Simulation summary

EV93 gives a chromium-on-nickel substitution in Ba3NiO4 (#167) (site fraction 1/4) a cell spin magnetic moment of 8.005 μB and a largest local spin magnetic moment μ_spin of 1.972 μB.